DFT results

compound; space group; case; theory; remark; result
BiScTe3; -; neutral antisite Sc on the Bi sublattice (ScBi) in a sheet, simulation box of 35 atoms; WC; doubtful; electron affinity 4.59 eV
Ag2ScZn(110); P4mm; 4.7-Å-thick slab; HSE06; -; theoretical band gap 0.00 eV
tristrontium aluminate; I4/mmm; P dopant on an O site (PO) (next to 2 Al), 1-in-24 replacement; r2SCAN; -; "net spin moment of the cell 1 μB; largest spin moment on one atom 0.432 μB"
Fe3GaTa2; P63/mmc; Hg dopant on a Ga site (HgGa), 1-in-6 replacement; PBEsol; -; substitution energy 2.33 eV
Au3Ge8La4Pt; Cm; -; PBEsol; -; volume 21.3 Å³/atom
Al12RhRu; Amm2; -; r2SCAN; -; "lattice constant a 8.933 Å; lattice constant b 7.434 Å; lattice constant c 6.535 Å"
AsFrK2(110); Fm-3m; 5.9-Å-thick slab; r2SCAN; -; surface energy 0.18 J/m2
ordered Sn0.75Ge0.25S0.25Se1.75; P3m1; -; HSE06+D3(BJ); -; "theoretical widest gap near the Fermi level 0.829 eV; theoretical gap between filled and empty levels 0.829 eV"
W2STe3; Pmn21; neutral W vacancy (next to 6 Te), 24-atom cell, from the pure elements; HSE06; doubtful: it includes the strain energy of another functional's geometry; formation energy 2.81 eV
Cs2F7Pa(001); C2/c; 13.9-Å-thick slab; PBEsol; -; surface energy 0.14 J/m2
Fe4P2Sc(100); P42/mnm; 10.2-Å-thick slab; HSE06; -; "density of states within about 0.2 eV of the Fermi level 0.282 states/eV per atom; spin polarisation near the Fermi level -15.13 %; largest spin moment on one atom 3.079 μB"
AsAuN2Ti4; P-6m2; P dopant on an As site (PAs), 1-in-4 replacement; HSE06; -; density of states within about 0.4 eV of the Fermi level 0.322 states/eV per atom
zinc aluminum telluride; P-42m; In dopant on an Al site (InAl), 1-in-8 replacement; vdW-DF2; -; substitution energy 0.68 eV
V2W; I4/mmm; Ti dopant on a vanadium site (Ti_V), 1-in-18 replacement; HSE06; -; substitution energy 0.42 eV
ordered Cd0.75Hg0.25S0.5Te0.5; R3m; Bi dopant on a Te site (BiTe) (next to 1 Cd and 3 Hg), 1-in-8 replacement; r2SCAN; -; substitution energy 1.26 eV
fluorite-type PtSn2(110); -; 6.8-Å-thick slab; PBEsol; -; surface energy 0.80 J/m2
Nb2S6Se4Sn3; P1; vanadium dopant on a Sn site (next to 4 S and 2 Se), 1-in-6 replacement; r2SCAN+rVV10; doubtful: the moment doesn't fit the electron count, so bands are partly filled on this k-mesh; "net spin moment of the cell 2.568 μB; largest spin moment on one atom 1.873 μB"
AgMnSe4SnZn; C2; -; PBEsol; -; "density of states within about 0.4 eV of the Fermi level 0.210 states/eV per atom; spin polarisation near the Fermi level -14.96 %; largest spin moment on one atom 3.946 μB"
Ti5Te8; C2/m; neutral Te vacancy (site 1 of 3), 26-atom cell, Te-rich; optB88-vdW; doubtful: it includes the strain energy of another functional's geometry; formation energy 2.99 eV
Cl6CrCsV; P312; -; r2SCAN; -; "lattice constant a 6.281 Å; lattice constant c 7.921 Å"
ScZnIn2; Cmcm; -; r2SCAN+rVV10; -; density of states within about 0.2 eV of the Fermi level 0.326 states/eV per atom
MgNi2Zr; Amm2; -; HSE06; doubtful: it includes the strain energy of another functional's geometry; formation energy -0.24 eV/atom
BiAs3Se6; P21/m; (010) surface, 3.8 Å film; HSE06; doubtful: it includes the strain energy of another functional's geometry; surface energy 0.05 J/m2
Li3Ba2TaN4; C2/c; (001) surface, 4.8 Å film; MACE-MPA-0 (machine-learned potential); -; surface energy 0.63 J/m2